a-In–Ga–Zn–O with cation ratio In:Ga:Zn = 10:1:1, O atom (bonded to 4 In; 3.74 Å from the defect) at interstitial H (charge +1; as a hydroxyl; nearest metals In at 2.6 Å, In at 2.6 Å, In at 3.0 Å, In at 3.1 Å and In at 3.2 Å) by r2SCAN (remark: such values missed their lab check; a learned potential made the glass; includes a lasting rearrangement of the glass) → quadrupole coupling C_Q of ¹⁷O 1.14 MHz, field-gradient asymmetry η 0.72
bare W(110) slab, reaction Mo(CO)6 → Mo(CO)5* + CO*, 1.13 nm² periodic slab, gas held at 10 Pa by transition-state theory on rev-vdW-DF2//r²SCAN+rVV10 (remark: this method missed its lab check on sticking probabilities; from a constrained structure, not a true saddle; with estimated vibrations) → log10 of the reverse rate constant in s⁻¹ (250 °C) 7.1, log10 of the reaction probability per collision (250 °C) 0.0
gaseous SiMe3(StBu)⁻, doublet, in loosely held pieces, anion of: (tert-butanethiolato)trimethylsilane by ωB97X-D3(BJ) → zero-point energy 6.271 eV
the aqueous oxidation of the Si-H bond of Si(GeH3)(SiH3)(OH)-H (a cluster model of SiGe) by peracetic acid, 3 further explicit waters, etchant at 1 mol/L, multistep oxidation by r²SCAN-D4/SMD//B3LYP-D4 (remark: this method missed its lab check) → Gibbs energy barrier at 25 °C (largest rise from the reactants or any minimum reached first) 61.7 kJ/mol, log10 of the Eyring rate per bond in s⁻¹ (25 °C, 1 mol/L of etchant) 2.0